TaNb2Ir [P42/mmc], neutral N interstitial, 32-atom cell; LDA; density of states N(E) averaged over approximately E$_F$ ± 0.4 eV 0.688 states/eV per atom
SrPtZn [P-6m2], Ni substituting for Zn, 1 in 8; r2SCAN+rVV10 (remark: doubtful); energy of substitution 0.9 eV
ZnGa2Se2S2 [Pm]; r2SCAN+D3(BJ) (remark: doubtful: it includes the strain energy of another functional's geometry); formation energy referenced to the R3m phases of ZnGa$_2$Se$_4$ and ZnGa$_2$S$_4$ 8.657 meV per atom
YMn2B2 (yttrium manganese boride) [I4/mmm], Al_{B} defect, 1 in 10; HSE06 (remark: doubtful: the cell isn't fully relaxed); energy of substitution 0.2 eV
BaMgAg2In [I-4m2], (100) surface, 6.8 Å film; GAM (remark: doubtful: it includes the strain energy of another functional's geometry); surface formation energy 0.5 J/m²
rhombohedral La$_3$Pd$_4$ [#148], Ba$_\text{La}$, 1 in every 12 substituted; r2SCAN; a-axis lattice constant 14.10 Å; cell length c 5.824 Å; mean dopant–neighbour distance over the 10 closest atoms 3.324 Å; per-atom volume change ΔV/V$_0$ 1.199 %
MgScCu2Ga2 [P-3m1], (11-20) surface, 6.4 Å film; vdW-DF3-opt1; E$_{vac}$ − E$_F$ 4.5 eV
monoclinic SnPtO$_4$ [#10], V$_\text{O}$[0] (next to 2 Pt and 1 Sn), 24-atom cell, chemical potentials of the pure elements; HSE06 (remark: doubtful: it includes the strain energy of another functional's geometry); formation energy 3.1 eV